Calculated properties

r2SCAN predicts that CsKAgNbS₄ (C2/c) has a splitting between the top two valence bands at the VBM of 0.11 eV, a closest approach in energy of the top valence band to the next lower band around the VBM of 0.00 eV and a splitting between the spin-up and spin-down valence band maxima of 0.00 eV. a calculation of effective masses (r2SCAN on HSE06's structure, without spin-orbit coupling) gives BN (R3m) a splitting between the top two valence bands at the VBM of 0.00 eV. r2SCAN predicts that K₂Pb₂O₃ (potassium lead oxide) (I2₁3) has a splitting between the top two valence bands at the VBM of 1.59 eV. a calculation of effective masses (r2SCAN on HSE06's structure, without spin-orbit coupling) gives Ba₂HfSnO₆ (barium hafnium tin oxide) (Fm3̄m) a splitting between the top two valence bands at the VBM of 0.00 eV. a calculation of effective masses (r2SCAN on HSE06's structure, without spin-orbit coupling) gives BiAsO₄ (I4₁/a) a splitting between the top two valence bands at the VBM of 0.52 eV. a calculation of effective masses (r2SCAN on HSE06's structure, without spin-orbit coupling) predicts that dolomite-type MgSn(BO₃)₂ has a splitting between the top two valence bands at the VBM of 0.19 eV. a calculation of effective masses (r2SCAN on HSE06's structure, without spin-orbit coupling) predicts that BiAlO₃ (bismuth aluminum oxide) (R3̄) has a splitting between the top two valence bands at the VBM of 0.54 eV.